Relaxed structures from a DFT study of interstitial B at the 30° Shockley partial in Ge (Fd-3m)

They can include metastable forms and reference structures, such as a clean host or a free molecule. Learned potentials proposed many of the starting structures, and made any amorphous part.

The defect in the perfect supercell (BGe576, charge -1), relaxed in r2SCAN:
577
Lattice="20.8635 -19.6703 0 20.8635 19.6703 0 0 0 16.0607" pbc="T T T"
Ge 20.871 -17.208 0
Ge 23.187 -16.387 0.002
Ge 16.228 -13.945 0.001
Ge 23.187 -13.93 0.005
Ge 18.544 -13.12 0.002
Ge 25.504 -13.107 0.007
Ge 11.595 -10.661 -0.001
Ge 18.546 -10.661 0.003
Ge 25.506 -10.649 0.011
Ge 13.912 -9.839 0.001
Ge 20.862 -9.838 0.006
Ge 27.822 -9.824 0.021
Ge 13.912 -7.379 0.001
Ge 20.862 -7.378 0.006
Ge 27.833 -7.366 0.043
Ge 9.281 -6.557 -0.001
Ge 16.228 -6.557 0.003
Ge 23.179 -6.558 0.011
Ge 9.279 -4.098 -0.001
Ge 16.229 -4.098 0.003
Ge 23.181 -4.098 0.008
Ge 30.13 -4.104 0.016
Ge 37.108 -4.067 0.01
Ge 11.595 -3.276 0.002
Ge 18.546 -3.278 0.005
Ge 25.5 -3.28 0.012
Ge 32.465 -0.88 0.029
Ge 4.641 -0.82 -0.001
Ge 11.595 -0.817 0.002
Ge 18.547 -0.819 0.003
Ge 25.5 -0.822 0.006
Ge 6.957 0 0.002
Ge 13.912 0.005 0.003
Ge 20.865 0.002 0.004
Ge 27.82 -0.004 0.01
Ge 34.769 -0.024 0.006
Ge 34.773 2.438 0.002
Ge 6.955 2.457 0.004
Ge 13.911 2.464 0.002
Ge 20.865 2.461 0
Ge 27.82 2.454 0.003
Ge 9.27 3.278 0.006
Ge 16.231 3.28 0.003
Ge 23.184 3.28 0
Ge 30.14 3.268 0.002
Ge 37.089 3.265 0
Ge 9.271 5.733 0.009
Ge 30.14 5.728 -0.001
Ge 11.579 6.567 0.013
Ge 32.457 6.55 0
Ge 30.159 -6.556 0.125
Ge 32.471 -3.353 0.078
Ge 11.542 9.046 0.052
Ge 33.448 -7.6 0.388
Ge 19.695 -16.408 2.007
Ge 19.7 -13.947 2.009
Ge 26.668 -13.92 2.014
Ge 15.069 -13.121 2.007
Ge 22.018 -13.12 2.011
Ge 15.07 -10.661 2.008
Ge 22.02 -10.661 2.013
Ge 28.987 -10.622 2.034
Ge 10.437 -9.838 2.006
Ge 17.387 -9.839 2.01
Ge 24.337 -9.837 2.017
Ge 10.439 -7.379 2.006
Ge 17.387 -7.379 2.01
Ge 24.329 -7.378 2.022
Ge 12.755 -6.557 2.008
Ge 19.703 -6.558 2.013
Ge 26.642 -6.556 2.033
Ge 33.574 -4.401 2.047
Ge 5.804 -4.098 2.005
Ge 12.754 -4.098 2.009
Ge 19.705 -4.099 2.012
Ge 26.657 -4.098 2.022
Ge 35.851 -3.366 2.007
Ge 8.121 -3.276 2.008
Ge 15.071 -3.276 2.01
Ge 22.022 -3.278 2.015
Ge 28.977 -3.283 2.029
Ge 35.902 -0.889 2.007
Ge 1.166 -0.819 2.005
Ge 8.12 -0.818 2.009
Ge 15.071 -0.817 2.01
Ge 22.023 -0.819 2.012
Ge 28.976 -0.826 2.019
Ge 3.483 0.003 2.007
Ge 10.436 0.005 2.01
Ge 17.389 0.001 2.011
Ge 24.342 0 2.013
Ge 31.298 -0.015 2.014
Ge 38.226 -0.04 2.002
Ge 31.298 2.445 2.009
Ge 38.239 2.427 2.006
Ge 3.484 2.462 2.009
Ge 10.436 2.464 2.012
Ge 17.39 2.459 2.009
Ge 24.343 2.458 2.008
Ge 5.801 3.288 2.011
Ge 12.755 3.285 2.012
Ge 19.707 3.282 2.007
Ge 26.661 3.277 2.009
Ge 33.615 3.267 2.007
Ge 12.747 5.742 2.01
Ge 19.707 5.741 2.002
Ge 26.663 5.735 2.005
Ge 33.616 5.727 2.007
Ge 8.123 6.581 2.015
Ge 15.067 6.567 2.001
Ge 22.027 6.559 2.003
Ge 28.982 6.552 2.006
Ge 15.078 9.03 2.039
Ge 22.031 9.018 2
Ge 28.983 9.011 2.004
Ge 17.398 9.846 1.991
Ge 24.35 9.836 2.003
Ge 17.413 12.303 2.025
Ge 24.359 12.294 2.004
Ge 19.73 13.113 2
Ge 26.674 13.114 2.006
Ge 19.712 15.572 2.001
Ge 22.029 16.392 2.002
Ge 31.284 -9.727 2.063
Ge 31.395 -7.23 2.193
B 33.437 -6.502 2.176
Ge 13.721 12.412 3.779
Ge 20.862 -17.219 4.014
Ge 23.18 -16.395 4.016
Ge 16.227 -13.945 4.014
Ge 23.181 -13.937 4.019
Ge 18.544 -13.121 4.016
Ge 25.497 -13.112 4.021
Ge 11.597 -10.661 4.013
Ge 18.545 -10.661 4.018
Ge 25.49 -10.654 4.029
Ge 13.913 -9.839 4.015
Ge 20.861 -9.839 4.021
Ge 27.801 -9.829 4.036
Ge 13.915 -7.379 4.015
Ge 20.858 -7.38 4.023
Ge 9.284 -6.557 4.015
Ge 16.23 -6.557 4.017
Ge 23.172 -6.557 4.029
Ge 9.28 -4.098 4.015
Ge 16.23 -4.098 4.018
Ge 23.179 -4.098 4.024
Ge 37.082 -4.112 3.996
Ge 4.643 -3.278 4.013
Ge 11.597 -3.276 4.017
Ge 18.547 -3.278 4.02
Ge 25.496 -3.278 4.027
Ge 32.46 -3.323 3.984
Ge 32.452 -0.86 4.011
Ge 4.642 -0.819 4.015
Ge 11.596 -0.817 4.018
Ge 18.548 -0.82 4.018
Ge 25.499 -0.82 4.022
Ge 39.405 -0.831 4.009
Ge 6.959 0.003 4.016
Ge 13.913 0.004 4.019
Ge 20.865 0.002 4.019
Ge 27.818 0 4.023
Ge 34.764 -0.021 4.009
Ge 34.771 2.439 4.012
Ge 6.958 2.462 4.018
Ge 13.912 2.462 4.019
Ge 20.866 2.461 4.015
Ge 27.82 2.456 4.018
Ge 9.275 3.286 4.019
Ge 16.229 3.284 4.014
Ge 23.184 3.279 4.015
Ge 30.14 3.271 4.015
Ge 37.088 3.264 4.012
Ge 9.274 5.745 4.02
Ge 16.226 5.745 4.007
Ge 23.186 5.737 4.01
Ge 30.141 5.73 4.013
Ge 11.589 6.567 4.018
Ge 18.546 6.565 4.007
Ge 25.505 6.556 4.012
Ge 32.458 6.55 4.014
Ge 11.581 9.024 4.021
Ge 18.547 9.024 4.004
Ge 25.507 9.014 4.01
Ge 20.869 9.837 4.006
Ge 27.826 9.832 4.012
Ge 13.866 9.933 3.981
Ge 20.883 12.296 4.005
Ge 27.831 12.292 4.012
Ge 16.118 13.106 3.958
Ge 23.199 13.114 4.011
Ge 23.19 15.572 4.01
Ge 18.537 16.382 4.005
Ge 20.86 19.664 4.011
Ge 27.774 -7.373 4.055
Ge 30.062 -6.528 4.11
Ge 30.12 -4.08 4.057
Ge 33.607 -6.565 5.946
Ge 19.703 -16.398 6.022
Ge 19.704 -13.94 6.024
Ge 26.66 -13.931 6.028
Ge 15.069 -13.121 6.022
Ge 22.021 -13.117 6.027
Ge 15.07 -10.662 6.023
Ge 22.017 -10.658 6.031
Ge 28.975 -10.647 6.036
Ge 10.44 -9.839 6.021
Ge 17.387 -9.839 6.026
Ge 24.332 -9.834 6.036
Ge 31.291 -9.82 6.034
Ge 10.445 -7.379 6.019
Ge 17.384 -7.38 6.026
Ge 24.318 -7.375 6.045
Ge 12.76 -6.557 6.023
Ge 19.7 -6.559 6.029
Ge 5.805 -4.098 6.019
Ge 12.756 -4.098 6.024
Ge 19.704 -4.101 6.027
Ge 26.65 -4.094 6.04
Ge 33.594 -4.108 6.018
Ge 8.121 -3.276 6.022
Ge 15.072 -3.277 6.026
Ge 22.021 -3.278 6.03
Ge 35.919 -3.294 6.007
Ge 1.159 -0.824 6.018
Ge 8.12 -0.817 6.023
Ge 15.072 -0.818 6.026
Ge 22.023 -0.819 6.027
Ge 28.971 -0.81 6.039
Ge 35.927 -0.835 6.018
Ge 3.478 -0.002 6.021
Ge 10.437 0.006 6.025
Ge 17.389 0.003 6.024
Ge 24.341 0 6.029
Ge 31.298 -0.015 6.017
Ge 38.245 -0.011 6.017
Ge 31.297 2.445 6.021
Ge 38.249 2.448 6.021
Ge 3.479 2.457 6.023
Ge 10.436 2.466 6.025
Ge 17.388 2.463 6.021
Ge 24.344 2.458 6.023
Ge 5.796 3.281 6.025
Ge 12.753 3.289 6.025
Ge 19.707 3.283 6.021
Ge 26.662 3.278 6.024
Ge 33.615 3.267 6.02
Ge 12.749 5.749 6.023
Ge 19.706 5.742 6.015
Ge 26.664 5.735 6.02
Ge 33.616 5.727 6.021
Ge 8.114 6.564 6.029
Ge 15.058 6.595 5.998
Ge 22.027 6.558 6.017
Ge 28.984 6.551 6.021
Ge 22.028 9.016 6.013
Ge 28.986 9.01 6.019
Ge 15.043 9.065 5.979
Ge 17.375 9.847 6.004
Ge 24.348 9.835 6.016
Ge 17.334 12.302 5.965
Ge 24.357 12.294 6.015
Ge 19.674 13.11 5.987
Ge 26.674 13.113 6.019
Ge 19.701 15.567 6.009
Ge 22.021 16.387 6.015
Ge 31.28 -7.359 6.066
Ge 26.628 -6.553 6.055
Ge 28.963 -3.262 6.05
Ge 20.865 -17.216 8.029
Ge 23.182 -16.393 8.031
Ge 16.228 -13.94 8.03
Ge 23.183 -13.935 8.034
Ge 18.545 -13.118 8.032
Ge 25.5 -13.112 8.037
Ge 11.597 -10.661 8.029
Ge 18.544 -10.659 8.035
Ge 25.498 -10.653 8.041
Ge 13.913 -9.839 8.031
Ge 20.86 -9.837 8.038
Ge 27.815 -9.831 8.045
Ge 13.914 -7.38 8.032
Ge 20.852 -7.378 8.041
Ge 9.291 -6.557 8.025
Ge 16.23 -6.558 8.035
Ge 23.163 -6.555 8.048
Ge 9.282 -4.097 8.029
Ge 16.229 -4.099 8.034
Ge 23.176 -4.096 8.041
Ge 30.132 -4.095 8.047
Ge 37.085 -4.103 8.015
Ge 4.642 -3.279 8.025
Ge 11.598 -3.275 8.031
Ge 18.547 -3.281 8.034
Ge 25.493 -3.275 8.045
Ge 32.452 -3.277 8.03
Ge 4.641 -0.82 8.028
Ge 11.596 -0.815 8.032
Ge 18.549 -0.823 8.029
Ge 25.498 -0.817 8.039
Ge 32.451 -0.822 8.031
Ge 39.409 -0.826 8.024
Ge 6.958 0.003 8.03
Ge 13.914 0.006 8.032
Ge 20.865 0.001 8.033
Ge 27.815 0.009 8.043
Ge 34.772 -0.009 8.027
Ge 34.774 2.449 8.029
Ge 6.958 2.462 8.033
Ge 13.912 2.466 8.031
Ge 20.867 2.46 8.028
Ge 27.818 2.463 8.036
Ge 9.276 3.285 8.034
Ge 16.227 3.295 8.021
Ge 23.186 3.278 8.03
Ge 30.141 3.27 8.03
Ge 37.091 3.271 8.029
Ge 9.275 5.744 8.036
Ge 23.188 5.736 8.023
Ge 30.141 5.729 8.029
Ge 16.221 5.759 8.008
Ge 32.459 6.55 8.03
Ge 11.592 6.568 8.035
Ge 18.545 6.566 8.019
Ge 25.507 6.555 8.027
Ge 11.588 9.028 8.038
Ge 18.54 9.024 8.012
Ge 25.511 9.013 8.021
Ge 13.908 9.846 8.015
Ge 20.863 9.837 8.015
Ge 27.83 9.831 8.026
Ge 13.897 12.301 7.961
Ge 20.856 12.296 7.994
Ge 27.842 12.29 8.019
Ge 16.221 13.109 8.004
Ge 23.182 13.112 8.01
Ge 23.187 15.571 8.021
Ge 18.543 16.385 8.02
Ge 20.864 19.666 8.027
Ge 27.808 -7.372 8.05
Ge 30.126 -6.554 8.07
Ge 19.706 -16.395 10.037
Ge 19.706 -13.937 10.04
Ge 26.663 -13.929 10.044
Ge 15.07 -13.119 10.039
Ge 22.023 -13.115 10.042
Ge 15.07 -10.66 10.04
Ge 22.023 -10.656 10.045
Ge 10.439 -9.839 10.037
Ge 17.387 -9.838 10.043
Ge 24.339 -9.834 10.048
Ge 10.441 -7.38 10.037
Ge 17.386 -7.379 10.045
Ge 24.331 -7.375 10.05
Ge 12.756 -6.558 10.04
Ge 19.701 -6.557 10.05
Ge 33.614 -6.552 9.972
Ge 5.806 -4.097 10.031
Ge 12.755 -4.098 10.039
Ge 19.703 -4.098 10.045
Ge 33.61 -4.098 10.032
Ge 8.122 -3.275 10.036
Ge 15.071 -3.277 10.041
Ge 22.019 -3.277 10.048
Ge 35.932 -3.285 10.029
Ge 1.164 -0.821 10.034
Ge 8.12 -0.816 10.037
Ge 15.071 -0.818 10.039
Ge 22.023 -0.818 10.043
Ge 28.976 -0.818 10.047
Ge 35.933 -0.827 10.035
Ge 3.482 0.001 10.036
Ge 10.437 0.006 10.04
Ge 17.39 -0.001 10.033
Ge 24.341 0.001 10.046
Ge 31.297 -0.004 10.043
Ge 38.252 -0.006 10.034
Ge 3.481 2.46 10.039
Ge 10.436 2.465 10.041
Ge 17.391 2.457 10.023
Ge 24.343 2.459 10.04
Ge 31.297 2.452 10.041
Ge 38.252 2.452 10.036
Ge 5.799 3.282 10.041
Ge 12.754 3.287 10.04
Ge 19.707 3.282 10.033
Ge 26.661 3.28 10.043
Ge 33.617 3.27 10.038
Ge 12.752 5.746 10.042
Ge 19.708 5.741 10.026
Ge 26.663 5.737 10.038
Ge 33.617 5.729 10.038
Ge 28.984 6.548 10.039
Ge 8.117 6.564 10.046
Ge 15.072 6.562 10.028
Ge 22.028 6.558 10.028
Ge 15.068 9.023 10.025
Ge 22.034 9.015 10.018
Ge 28.986 9.008 10.036
Ge 17.391 9.839 10.027
Ge 24.353 9.835 10.025
Ge 17.398 12.299 10.011
Ge 24.372 12.294 10.005
Ge 19.721 13.112 10.012
Ge 26.684 13.114 10.019
Ge 19.711 15.571 10.025
Ge 22.029 16.391 10.029
Ge 28.979 -10.647 10.052
Ge 31.297 -9.822 10.051
Ge 31.292 -7.363 10.069
Ge 26.645 -6.555 10.054
Ge 26.657 -4.096 10.051
Ge 28.976 -3.275 10.053
Ge 20.867 -17.213 12.045
Ge 23.185 -16.391 12.047
Ge 16.229 -13.94 12.046
Ge 23.185 -13.933 12.049
Ge 18.547 -13.117 12.048
Ge 11.595 -10.662 12.046
Ge 18.547 -10.658 12.05
Ge 13.912 -9.839 12.047
Ge 13.912 -7.38 12.048
Ge 9.28 -6.558 12.043
Ge 9.279 -4.098 12.044
Ge 16.228 -4.098 12.049
Ge 37.103 -4.102 12.032
Ge 4.648 -3.275 12.04
Ge 11.595 -3.276 12.046
Ge 4.645 -0.816 12.043
Ge 11.595 -0.817 12.047
Ge 18.546 -0.816 12.046
Ge 39.415 -0.822 12.041
Ge 0.005 0 12.042
Ge 6.962 0.005 12.046
Ge 13.912 0.004 12.047
Ge 20.864 0.003 12.049
Ge 34.776 -0.01 12.047
Ge 34.775 2.448 12.046
Ge 6.96 2.464 12.048
Ge 13.912 2.463 12.047
Ge 20.864 2.462 12.044
Ge 16.237 3.265 12.033
Ge 23.183 3.281 12.046
Ge 37.093 3.272 12.045
Ge 16.241 5.716 12.02
Ge 23.184 5.739 12.04
Ge 30.142 5.724 12.049
Ge 32.458 6.549 12.047
Ge 18.553 6.559 12.034
Ge 25.503 6.558 12.043
Ge 18.564 9.02 12.03
Ge 25.506 9.016 12.038
Ge 13.916 9.841 12.039
Ge 20.885 9.836 12.025
Ge 27.826 9.833 12.041
Ge 13.936 12.305 11.972
Ge 20.941 12.293 11.986
Ge 27.827 12.292 12.038
Ge 16.273 13.112 12.04
Ge 23.238 13.117 12.011
Ge 23.196 15.575 12.035
Ge 18.557 16.39 12.037
Ge 25.502 -13.111 12.052
Ge 25.502 -10.652 12.056
Ge 20.864 -9.836 12.053
Ge 27.819 -9.83 12.06
Ge 20.865 -7.378 12.056
Ge 27.81 -7.371 12.057
Ge 16.227 -6.557 12.051
Ge 23.183 -6.557 12.063
Ge 30.126 -6.555 12.082
Ge 23.181 -4.098 12.055
Ge 30.131 -4.099 12.059
Ge 18.545 -3.276 12.05
Ge 25.499 -3.28 12.059
Ge 32.456 -3.287 12.051
Ge 25.502 -0.821 12.054
Ge 32.456 -0.829 12.051
Ge 27.82 -0.001 12.056
Ge 27.82 2.456 12.05
Ge 9.277 3.286 12.05
Ge 30.143 3.263 12.056
Ge 9.278 5.745 12.054
Ge 11.598 6.564 12.057
Ge 11.594 9.024 12.056
Ge 33.553 -6.514 13.941
Ge 5.803 -4.098 14.049
Ge 35.949 -3.287 14.048
Ge 1.172 -0.811 14.05
Ge 19.708 5.74 14.046
Ge 15.088 6.521 14.027
Ge 22.026 6.559 14.047
Ge 15.114 8.982 14.017
Ge 22.032 9.018 14.042
Ge 24.35 9.837 14.046
Ge 17.424 9.865 14.035
Ge 17.547 12.337 14.018
Ge 24.357 12.295 14.043
Ge 19.839 13.127 13.99
Ge 26.672 13.113 14.048
Ge 19.733 15.579 14.04
Ge 22.042 16.403 14.046
Ge 19.707 -16.395 14.053
Ge 19.707 -13.936 14.055
Ge 26.664 -13.927 14.06
Ge 15.069 -13.122 14.055
Ge 22.025 -13.114 14.057
Ge 15.07 -10.662 14.055
Ge 22.025 -10.655 14.06
Ge 28.983 -10.645 14.07
Ge 10.437 -9.838 14.052
Ge 17.387 -9.839 14.057
Ge 24.343 -9.834 14.064
Ge 31.302 -9.825 14.071
Ge 10.437 -7.379 14.052
Ge 17.387 -7.379 14.057
Ge 24.35 -7.375 14.07
Ge 31.256 -7.372 14.131
Ge 12.754 -6.557 14.054
Ge 19.703 -6.557 14.06
Ge 26.673 -6.558 14.081
Ge 12.753 -4.098 14.055
Ge 19.704 -4.098 14.058
Ge 26.659 -4.1 14.066
Ge 33.616 -4.066 14.079
Ge 8.12 -3.277 14.052
Ge 15.07 -3.276 14.056
Ge 22.022 -3.278 14.061
Ge 28.976 -3.282 14.069
Ge 8.118 -0.818 14.054
Ge 15.07 -0.817 14.056
Ge 22.023 -0.819 14.057
Ge 28.979 -0.826 14.064
Ge 35.936 -0.83 14.055
Ge 3.488 0.007 14.052
Ge 10.435 0.004 14.056
Ge 17.388 0.003 14.055
Ge 24.341 0 14.059
Ge 31.307 -0.037 14.077
Ge 38.254 -0.005 14.051
Ge 31.302 2.43 14.064
Ge 3.485 2.464 14.055
Ge 10.434 2.462 14.058
Ge 17.389 2.462 14.052
Ge 24.342 2.459 14.054
Ge 38.253 2.452 14.052
Ge 5.801 3.285 14.057
Ge 12.751 3.286 14.056
Ge 19.707 3.282 14.052
Ge 26.661 3.277 14.056
Ge 33.616 3.264 14.056
Ge 12.753 5.743 14.066
Ge 26.662 5.736 14.052
Ge 33.616 5.725 14.054
Ge 8.117 6.564 14.064
Ge 28.982 6.552 14.053
Ge 28.983 9.011 14.05
Ge 14.659 11.91 14.985
Ge 18.559 9.019 16.045
Ge 20.894 12.298 16.047
Ge 16.422 13.177 16.041
Ge 4.644 -3.278 16.058
Ge 39.424 -0.816 16.056
Ge 0.011 0.007 16.059
Ge 16.231 5.736 16.055
Ge 23.185 5.738 16.056
Ge 18.548 6.56 16.054
Ge 25.504 6.557 16.058
Ge 25.507 9.015 16.055
Ge 13.907 9.713 16.053
Ge 20.877 9.839 16.051
Ge 27.825 9.833 16.058
Ge 27.829 12.293 16.057
Ge 23.205 13.114 16.057
Ge 23.192 15.573 16.056
Ge 18.565 16.402 16.05
